When PtSi growth on Si-terminated PtSi(011) (unit cell with b < a < c) by thermal ALD with PtCl₂(CO)₂ dosed first and SiH₂Cl₂ second (doses: 10 Pa for 2 s then 100 Pa for 10 s, with 5 s purges) is calculated with a mean-field microkinetic model on rev-vdW-DF2 (worse than guessing on published processes) (remark: this model missed its lab check; growth from the precursor alone may be false; the model has no sink for the precursor's carbon, so any that stays limits growth; some by-products' volatility is assumed; saturation is unsure, as dense layers rebuild the surface; no growth of PtSi, with solid C favoured; that may be false, as this functional puts deposition too far uphill; not yet steady), the net Pt growth per cycle (200 °C) is 0.050 atoms/nm² and the net Si growth per cycle (200 °C) is 0.025 atoms/nm².